La3Mg7Ga4 in C2/m by r2SCAN → worst-axis ρ0λ 50.4 ×10⁻¹⁶ Ω m²
Al(OH)₂I·2H₂O in C2/c, no. 15 by r²SCAN+rVV10 → mean net atomic charge of Al from Bader analysis 2.61 e, mean net atomic charge of O from Bader analysis -1.39 e, mean net atomic charge of H from Bader analysis 0.60 e, mean net atomic charge of I from Bader analysis -0.67 e
ScNiGa₂ in Cmcm, no. 63 by r2SCAN → average Bader volume of Sc 11.2 Å³, average Bader volume of Ni 15.8 Å³, average Bader volume of Ga 17.1 Å³
Ag₂ZrI₈ in C2/m, no. 12 by r²SCAN+rVV10 → average Bader volume of Ag 21.8 Å³, average Bader volume of Zr 14.4 Å³, average Bader volume of I 45.9 Å³